First-principles data

Within HSE06 ΔSCF on r2SCAN+rVV10 geometries, a surface Ga atom (bonded to 3 As, and to O of the adsorbate; 0.4 Å below the adsorbate-free surface's top heavy atom) beside intact adsorbed RuO4 on clean GaAs(110) surface (surface coverage 0.74 nm⁻²) (remark: its lab check passed, but had no case like this; partly dissociated, with a bond stretched by over 18%; its calibration, in a metal, may not carry over; a bond of the surface opens) is found to have a Ga 2p3/2 core-level binding energy (CLBE, from the surface's pre-adsorption vacuum level, aligned to one measured peak) of 1121.43 eV. Within r2SCAN+rVV10//rev-vdW-DF2, the reaction HI* + O* → OH* + I* on Si-terminated Mo5Si3(110) (remark: not checked against measurements) is found to have a ΔE_rxn (species adsorbed separately) of -1.34 eV. Sn on Se's site in MgZnSe2 in P-4m2 (an ordered alloy) was studied in r2SCAN+rVV10 (remark: this charge state isn't settled), where its Bader charge of the Sn atom in charge state +4 equals 0.89 e, its Bader charge of the Sn atom in charge state +3 equals 0.50 e, its Bader charge of the Sn atom in charge state +1 equals -0.28 e, its Bader charge of the Sn atom in charge state 0 equals -0.65 e and its Bader charge of the Sn atom in charge state -1 equals -1.03 e. an O vacancy in the interfacial region of orthorhombic HfO2(100) on amorphous SiO2 (5.8 Å into the orthorhombic HfO2 from interface 1, total charge 0, reaction: among the atoms of the O vacancy + H2, a step that breaks Hf-H and forms Hf-H and Hf-H) was studied in HISS (remark: one path at one site in one model; the start was held apart, and is no minimum; not checked against measurements), where its initial-state energy on the reaction path, measured from the bare neutral site and isolated H2 equals -0.42 eV. Within HSE06-D3(BJ)//r2SCAN+rVV10, the etch step (*Si)SiCl3 → *SiCl + SiCl2(g) (SiCl2 leaving; once the site has reacted with 2 HCl) on Cl/Si0.5Ge0.5(100)-(2×1) at a coverage of one Cl on each dimer atom (at the Si whose 2.04 Å and 2.38 Å bonds rupture, initially bound to Cl at 2.04, 2.04 and 2.04 Å and to Si at 2.38 Å, lateral cell area 1.22 nm²) (remark: not checked against measurements; includes the strain of a crowded layer; may include the relief of strain in an etched pit; one random arrangement of the alloy) is found to have a reaction energy to the adsorbed final state, before desorption of 1.24 eV. A Ga atom (with a share of the trapped electrons; neighbours O at 1.93, 1.96 and 2.00 Å; nearest metal Ga at 2.62 Å; 1.3 Å from the defect) at an O vacancy (charge 0; the missing O was bonded to 1 In and 2 Ga; nearest metals Ga at 1.3 Å, Ga at 1.4 Å, In at 2.6 Å, Ga at 3.3 Å and In at 3.7 Å) in amorphous indium-gallium oxide (1:5 In:Ga) was studied in HSE06 ΔSCF on r2SCAN geometries (remark: not checked against measurements; a learned potential made the glass), where its core-electron binding energy shift ΔCEBE of Ga 2p from the Ga mean in the defect-free film equals -0.27 eV. interstitial O near the a-Al2O3/a-SiO2 interface (in amorphous Al2O3, 2.6 Å from interface 1, coordinated by 1 Al and 1 Si in charge state +1 and by 1 Al and 1 Si in charge state -2) was studied in r²SCAN (remark: one site in one model; shallow levels aren't counted; includes a wider rearrangement of the stack; the defect moves or rebonds away from this site; its depth differs with its charge), where its thermodynamically stable charge state with E_F at the valence band maximum of amorphous Al2O3 equals -1 e and its stable defect charge for the Fermi level at the bottom of the conduction band of amorphous Al2O3 equals -2 e. Ta(NtBu)(NEt2)3 adsorbed on hydroxylated rutile SnO2(110), with 4.7 terminal OH and 4.7 bridging OH per nm² (molecularly adsorbed at 0.58 per nm²) was studied in r2SCAN+rVV10 (remark: not checked against measurements; the gap nearly closes, so it's sensitive to the cell and method; depends on the slab's thickness; at best metastable, as a reacted form is lower in r2SCAN+rVV10), where its adsorbate binding energy E_b (more negative = stronger binding) equals -1.17 eV. Within B3LYP-D4/C-PCM with 12 explicit outer waters, [Sr(C4H4O6)(OH)(H2O)5]⁻ dissolved in water (dodecahedral, singlet, ligand bound by 2 carboxyl O, protonated at alcohol O ×2; ligand, in any protonation state: L-tartrate) is found to have a mean length of the Sr–O bonds to the ligand's carboxyl donors of 2.630 Å, an average strontium–hydroxide bond distance of 2.558 Å, an average strontium–water bond length of 2.703 Å, a no. of H-bonds donated to outer H₂O of 8 and a number of hydrogen bonds donated to the solute by outer-shell water molecules of 11. inward diffusion of F at the Si-terminated C49-TiSi2(021) surface (axes a < c < b, the most weakly bound atom of an adsorbed layer of 9.8 F atoms/nm² (8 per cell), with the others left on the surface, from its most stable site up to 2.37 Å deep to that 2.37 to 4.73 Å deep) was studied in BEEF-vdW on rescaled rev-vdW-DF2 geometries (remark: not checked against measurements; the real surface would probably be partly covered by its own adatoms; a host atom moved far off its site; metastable, as a structure with a displaced host atom lies lower; the saddle leads to a state with a displaced host atom; not the effective barrier, as the route passes a lower minimum that would trap the atom), where its saddle-point energy relative to the initial site, ZPE not included equals 0.28 eV. The band of the antisymmetric N-C stretch of CH3 bonded to N (mixed with the rock of CH3 bonded to N; the higher in wavenumber of 2 such; one mode per cell) at the reacting site after the step O-HfCl3* + Me2NNH2 → O-HfCl2(NHNMe2)* + HCl (earlier: HfCl4 binds at O-H and loses Cl as HCl) on OH-terminated α-cristobalite SiO2(101) with 4.9 single Si-OH groups per nm² (slab model with a cell area of 1.6 nm²) was studied in PBEsol (remark: not checked against measurements; the product may have lower forms; rough, from few k-points), where its in-plane IR intensity per cell (x + y) equals 1.3 km/mol. an O vacancy near the interface of Hf0.5Zr0.5O2/SiO2 on Si(001) (2.2 Å into the amorphous SiO2 from interface 4, the lower (001) face of Si against SiO2, at a site bonded to 2 Si) was studied in HSE06 (remark: one site in one model; shallow levels aren't counted), where its most stable charge state over the full Si bandgap equals 0.00 e.